- 2H-AlN, Zn at the Al position neighboring Be at the Al position, charge +1, spin 3/2, about Cs symmetry, nucleus: Al with 4 N at 1.87 to 1.89 Å, 1.89 Å from the atom with the most spin: PBEsol on HSE06 geometries (remark: a lower, rearranged state exists; a state with opposed spins is lower; the ground state is unsure; not a gapped ground state in this method) quadrupole coupling eQVzz/h of ²⁷Al 4.03 MHz, net spin on the atom (in its Voronoi cell) 0.001 electrons